Ta on Mo's site beside O on S's site in free-standing monolayer 2H-MoS2 | rev-vdW-DF2 (remark: not checked against measurements) | association energy for neutral pair from neutral constituents (> 0 is attractive) 0.35 eV
complex of Ti_W and a nearby H adatom in unsupported monolayer 2H-WSe2 | r2SCAN+rVV10 (remark: the same atoms are lower as another defect; not checked against measurements) | association energy for neutral pair from neutral constituents (> 0 is attractive) 1.42 eV
a vacancy of N beside a vacancy of N in free-standing monolayer h-BN | r2SCAN+rVV10 (remark: depends on the cell's size; not checked against measurements) | association energy for neutral pair from neutral constituents (> 0 is attractive) 3.28 eV
Al2Sc [Fd-3m], Sc_Al–V_Al defect complex | RPBE (remark: not checked against measurements) | association energy for Al vacancy and Sc on Al's site (> 0 is attractive) 0.37 eV
CuAl [C2/m], Al on Cu's site paired with one Cu vacancy, cell with β = 125° | DFT (r2SCAN) (remark: not checked against measurements) | association energy for Cu vacancy and Al on Cu's site (> 0 is attractive) 0.11 eV
Al2Pt [Fm-3m], platinum–aluminum divacancy | DFT (r2SCAN) (remark: not checked against measurements) | association energy for Al vacancy and Pt vacancy (> 0 is attractive) 0.37 eV
Mo [Im-3m], bound pair of Mo vacancies | RPBE (remark: not checked against measurements) | association energy for 2 × Mo vacancy (> 0 is attractive) 0.10 eV
Pt2Si [I4/mmm], Pt_Si–V_Si defect complex | RPBE (remark: not checked against measurements) | association energy for Si vacancy and Pt on Si's site (> 0 is attractive) -0.15 eV
Al2Au [Fm-3m], Al_Au–V_Au defect complex | DFT (r2SCAN) (remark: not checked against measurements) | association energy for Au vacancy and Al on Au's site (> 0 is attractive) 0.05 eV
Zr substituting for W adjacent to V_S in free-standing monolayer 2H-WS2 | hybrid DFT (HSE06) (remark: not checked against measurements) | association energy for neutral pair from neutral constituents (> 0 is attractive) 0.27 eV
Re on Hf's site beside a vacancy of S in free-standing monolayer 1T-HfS2 | hybrid DFT (HSE06) (remark: not checked against measurements) | association energy for neutral pair from neutral constituents (> 0 is attractive) 1.07 eV
Ni3Si [Pm-3m], Ni_Si–V_Si defect complex | DFT-PBEsol (remark: not checked against measurements; uses lower magnetic states in which it wasn't relaxed) | association energy for Si vacancy and Ni on Si's site (> 0 is attractive) 0.00 eV
same-plane nearest-neighbor tellurium vacancy pair in an isolated 2H-MoTe2 monolayer | r2SCAN+rVV10 (remark: not checked against measurements) | association energy for neutral pair from neutral constituents (> 0 is attractive) 0.20 eV
Al5W [P6_322], Al_W–V_W defect complex | DFT (r2SCAN) (remark: not checked against measurements; its lowest form is Al vacancy plus 2 × Al on W's site; uses lower magnetic states in which it wasn't relaxed) | association energy for Al vacancy and 2 × Al on W's site (> 0 is attractive) 1.23 eV
Al2Ti [Cmmm], Al-Ti divacancy, with the a axis shorter than b | DFT-PBEsol (remark: not checked against measurements) | association energy for Al vacancy and Ti vacancy (> 0 is attractive) 0.14 eV
AlIr [Pm-3m], iridium–aluminum divacancy | RPBE (remark: not checked against measurements; pairs of vacancies form at almost no cost in this crystal) | association energy for Al vacancy and Ir vacancy (> 0 is attractive) -0.38 eV